| formula | case | functional | magnetic moment [μB per atom] |
|---|---|---|---|
| monoclinic Cr<sub>3</sub>S<sub>4</sub>(001) surface | 5.4-Å-thick slab | PBE | 0.7 |